C15 Co₂Sc by DFT-LDA → spin moment of Sc 0.00 μB, spin moment of Co 0.00 μB
cubic Ni₂Sc (space group Fd3̄m) by optB88-vdW → spin moment of Sc 0.00 μB, spin moment of Ni 0.00 μB